Calculated properties

r²SCAN gives GdZrAs (space group I4/mmm, #139) a formation energy of -1.13 eV/atom.
GGA-PBE predicts that La₄Os₃ (space group I4̄3d, #220) has a volume of 25.5 Å³/atom.
HSE gives Cs4I3Cl (space group Pmmm) a computed band gap of 4.82 eV.
r2SCAN+rVV10 predicts that La₄NiMn₃O₁₂ (space group R3̄, #148) has a formation energy of -3.00 eV/atom.
r2SCAN+rVV10 gives NiMn₂VO₆ (space group R3, #146) a density of 5.41 g/cm³ and a cohesive energy of 5.49 eV/atom.
GGA-PBEsol gives Sc₂Ta₂Os₂Pt (space group I4/mmm, #139) a resistivity at 300 K of 16.0 μΩ cm.
HSE predicts that Zn₃VSiN₅ (space group P1, #1) has a computed least direct gap of 3.20 eV.
diffusion Monte Carlo on cohesion (with LDA's fixed nodes, against r2SCAN+rVV10) predicts that Ca₄SbPO (space group I4mm, #107) has a correction by diffusion Monte Carlo to the cohesive energy of -0.36 eV per atom.
When HfV2 (Fd-3m) is measured, the density is 9.3 g/cm³ (Laves C15). GGA-PBE predicts that cubic Laves phase HfV₂ has a density of 9.50 g/cm³, an energy above competing phases of 37 meV/atom, a cohesive energy of 5.69 eV/atom and a states at Fermi level of 2.50 per eV per atom.
GGA-PBE predicts that CoAsS₆ (space group P6₃, #173) has a formation energy of -0.14 eV/atom.
r²SCAN gives AlVO₄ (space group P2₁/c, #14) a density of 2.40 g/cm³, an energy above competing phases of 35 meV/atom and a cohesive energy of 6.09 eV/atom.
r²SCAN gives CrF₄ (space group I4₁md, #109) a computed band gap of 0.92 eV.
r2SCAN+rVV10 predicts that LiScS₂ (space group R3̄m, #166) has an energy to give off solid S of 2.85 eV per S atom and a mass that the first step gives off as S of 5.5 %.
r2SCAN+U gives RbCo2F6 (space group F-43m) a formation energy of -2.42 eV/atom.
r²SCAN gives L21 Fe₂NbAl a volume of 12.7 Å³/atom.
r²SCAN predicts that Cs₂Rb₃Li₂F₇ (space group I4/mmm, #139) has an electronic permittivity by r2SCAN of 2.19.